compound; symmetry; case; theory; remark; result; observed
Bi₄Se₂S; #166; under 3 GPa pressure; r2SCAN+D3(BJ); -; "lattice constant a 4.180 Å; lattice constant c 38.78 Å; density 8.710 g/cm³; mean distance to the nearest neighbour 2.902 Å; shortest distance from Bi to its first shell of neighbours 2.854 Å; longest distance from Bi to its first shell of neighbours 2.976 Å"; Bi4Se2S (laitakarite, R-3m) at ambient pressure: a = 4.225, c = 39.93 Å, density 8.12 g/cm³
Ca2AuBi; Fm-3m; -0.75% biaxial strain in the (001) plane; hybrid DFT (HSE06); without LO-TO splitting; top optical phonon 176 cm⁻¹; -
2H-WS₂; #194; -2% isotropic strain within the (0001) plane; GFN1-xTB (tight binding); doubtful: it relaxed to a cell whose proportions differ from the given one's by over 8%; "energy relative to the unstrained cell 10.62 meV/atom; mean in-plane stress, positive in tension -5.168 GPa"; -
In₂Ga₃As₄P; #119; -; DFT-PBEsol; -; "shear modulus (Hill average) 36.20 GPa; Young's modulus (Hill average) 91.56 GPa; elastic constant C11 119.5 GPa; elastic constant C12 25.76 GPa; elastic constant C13 48.41 GPa"; -